Computed values

According to DFT-PBE, hexagonal GaPtMn in P6_3/mmc (+1% uniaxial strain along [1-100]) has a DOS near E_F (about ±0.2 eV) of 0.575 states/eV per atom, a spin polarization near the Fermi level of -30.49 % and a maximum atom-resolved spin moment of 3.296 μB. According to SCAN, tetragonal Zr2FePbO6 in P4/mmm (on the lattice of PbCaZr2O6) (remark: doubtful: the run may have ended in a false, metastable or unconverged electronic or spin state) has a DOS near E_F (about ±0.2 eV) of 0.527 states/eV per atom, a spin polarization near the Fermi level of -100 % and a maximum atom-resolved spin moment of 3.669 μB. According to revPBE, cubic SnNi2Pt in Fm-3m has a DOS near E_F (about ±0.2 eV) of 0.661 states/eV per atom and a Fermi velocity averaged over the Fermi surface of 5.189 10⁵ m/s. According to DFT (LDA), trigonal MoZrCN in P3m1 (+3% uniaxial strain along [0001]) has a DOS near E_F (about ±0.2 eV) of 0.743 states/eV per atom, a Fermi velocity averaged over the Fermi surface of 3.017 10⁵ m/s, a strain energy of 11.10 meV/atom and a uniaxial stress (tension positive) of 11.73 GPa. At the DFT (r2SCAN) level, orthorhombic NiPtSi2 in Pmn2_1 (+1.5% uniaxial strain along [010]) shows a DOS near E_F (about ±0.2 eV) of 0.259 states/eV per atom. At the DFT (LDA) level, monoclinic Sn2Ga2Pd3 in Cm (on the lattice of Ni3Ga2Sn2) shows a DOS near E_F (about ±0.2 eV) of 0.376 states/eV per atom. According to PBE+SOC, cubic copper (Cu) in Fm-3m has a DOS near E_F (about ±0.2 eV) of 0.304 states/eV per atom and a Fermi velocity averaged over the Fermi surface of 10.88 10⁵ m/s. According to LDA+SOC, orthorhombic WTaAs2 in Pmm2 (-1.2% biaxial strain in the (100) plane) has a DOS near E_F (about ±0.2 eV) of 0.406 states/eV per atom and a Fermi velocity averaged over the Fermi surface of 4.021 10⁵ m/s. At the LDA (VWN) level, tetragonal WGeSi in I4mm (+3.38% shear strain between [100] and [001]) shows a DOS near E_F (about ±0.2 eV) of 0.178 states/eV per atom and a Fermi velocity averaged over the Fermi surface of 4.887 10⁵ m/s. According to AM05, tetragonal RhLaGe3 in I4mm (+1.2% biaxial strain in the (110) plane) has a DOS near E_F (about ±0.2 eV) of 0.329 states/eV per atom. At the DFT-PBEsol level, NiGaZn2 in P4/mmm (+1.5% biaxial strain in the (001) plane, other dimensions held) shows a DOS near E_F (about ±0.2 eV) of 0.411 states/eV per atom. At the DFT-PBEsol level, orthorhombic Ir5Ru3 in Amm2 (+2.4% biaxial strain in the (001) plane) (remark: doubtful: the k-mesh, or the interpolation on it, may be too coarse) shows a DOS near E_F (about ±0.2 eV) of 1.018 states/eV per atom. At the optB86b-vdW level, Sr2HfRuO6 in I4/m (on the lattice of Sr2TiRuO6) shows a DOS near E_F (about ±0.2 eV) of 0.263 states/eV per atom, a spin polarization near the Fermi level of -84.19 % and a maximum atom-resolved spin moment of 1.365 μB. At the DFT (r2SCAN) level, orthorhombic VTiMoNbSi4 in Pmm2 (+1.2% biaxial strain in the (010) plane) shows a DOS near E_F (about ±0.2 eV) of 0.501 states/eV per atom. According to DFT-PBE, cubic niobium mononitride (NbN) in Fm-3m has a DOS near E_F (about ±0.2 eV) of 0.497 states/eV per atom and a Fermi velocity averaged over the Fermi surface of 8.184 10⁵ m/s. According to r²SCAN+D3(BJ)-ATM, rhombohedral TiNb4CN4 in R3m (at 2.5 GPa) has a DOS near E_F (about ±0.2 eV) of 0.416 states/eV per atom. According to PBE+U, cubic HgNiF3 in Pm-3m has a DOS near E_F (about ±0.2 eV) of 0.461 states/eV per atom, a spin polarization near the Fermi level of 4.05 % and a maximum atom-resolved spin moment of 1.871 μB. According to DFT-PBE, rhombohedral MnCo in R-3m (remark: doubtful) has a DOS near E_F (about ±0.2 eV) of 1.664 states/eV per atom and a Fermi velocity averaged over the Fermi surface of 3.193 10⁵ m/s. According to DFT-PBE, Ti2CSi in Pmmn has a DOS near E_F (about ±0.2 eV) of 0.393 states/eV per atom. Measurements on unstrained MnPd (P4/mmm) find an ordered moment of 4.4 μB (for Mn, neutron diffraction). At the WC level, cubic MnPd in Pm-3m (on the lattice of NiMn) shows a DOS near E_F (about ±0.2 eV) of 0.812 states/eV per atom, a Fermi velocity averaged over the Fermi surface of 4.492 10⁵ m/s, a spin polarization near the Fermi level of -35.88 % and a maximum atom-resolved spin moment of 3.459 μB. According to RPBE, orthorhombic AlCu2Pt in Cmmm has a DOS near E_F (about ±0.2 eV) of 0.381 states/eV per atom and a Fermi velocity averaged over the Fermi surface of 6.529 10⁵ m/s. According to DFT-PBEsol, Zr2TlC in P63/mmc (-3% biaxial strain in the (11-20) plane) has a DOS near E_F (about ±0.2 eV) of 0.310 states/eV per atom and an average in-plane stress (σ_xx + σ_yy)/2 (tensile > 0) of -9.351 GPa. As measured, unstrained SrRuO3 (perovskite, Pnma) has an ordered moment of 1.4 μB (for Ru, neutron diffraction). According to DFT (LDA), tetragonal monostrontium ruthenate (SrRuO3) in I4/mcm (+1.2% uniaxial strain along [110]) has a DOS near E_F (about ±0.2 eV) of 0.843 states/eV per atom, a spin polarization near the Fermi level of -14.46 %, a maximum atom-resolved spin moment of 0.416 μB, a strain energy of 0.664 meV/atom and a uniaxial stress (tension positive) of 1.579 GPa. At the DFT-PBE level, VIr2NiSi4 in Pm (on the lattice of TiIr2NiSi4) shows a DOS near E_F (about ±0.2 eV) of 0.492 states/eV per atom. According to DFT (LDA), an isolated sheet of Ta2SiSe2 (on the lattice of Ta2SiS2) has a DOS near E_F (about ±0.2 eV) of 0.330 states/eV per atom. According to DFT (r2SCAN), hexagonal Cu2Sc in P6/mmm (at 3 GPa) has a DOS near E_F (about ±0.2 eV) of 0.678 states/eV per atom and a Fermi velocity averaged over the Fermi surface of 4.681 10⁵ m/s. At the DFT-PBEsol level, alpha-aluminium shows a DOS near E_F (about ±0.2 eV) of 0.382 states/eV per atom and a Fermi velocity averaged over the Fermi surface of 14.81 10⁵ m/s. At the DFT-PBE level, La2Ni2Ga3Al in Amm2 (+3% biaxial strain in the (010) plane, other dimensions held) shows a DOS near E_F (about ±0.2 eV) of 0.746 states/eV per atom, a strain energy of 21.39 meV/atom and an average in-plane stress (σ_xx + σ_yy)/2 (tensile > 0) of 5.196 GPa. Measurements on Mo (Im-3m) find a shear modulus of 117 GPa (297 K), a Young's modulus of 320 GPa (bcc), a C11 of 460 GPa (single crystal, 293 K, ultrasonic) and a C12 of 176 GPa (bcc). At the DFT-PBEsol level, bcc molybdenum shows a DOS near E_F (about ±0.2 eV) of 0.619 states/eV per atom, a Fermi velocity averaged over the Fermi surface of 8.044 10⁵ m/s, a modulus of rigidity (Hill average) of 129.2 GPa, an isotropic Young's modulus in the Voigt–Reuss–Hill (VRH) scheme of 335.8 GPa, a C11 of 497.0 GPa and a C12 of 171.6 GPa. According to PBE+rVV10L, tetragonal Cu2Ag2PF in P4mm has a DOS near E_F (about ±0.2 eV) of 0.092 states/eV per atom. At the DFT (r2SCAN) level, orthorhombic ordered BaZrSe1.5Te1.5 in Amm2 shows a DOS near E_F (about ±0.2 eV) of 0.220 states/eV per atom. At the DFT-PBEsol level, orthorhombic NiPdGe2 in Pmc2_1 (-2.25% uniaxial strain along [010], other dimensions held) shows a DOS near E_F (about ±0.2 eV) of 0.246 states/eV per atom, a strain energy of 5.737 meV/atom and a uniaxial stress (tension positive) of -5.058 GPa.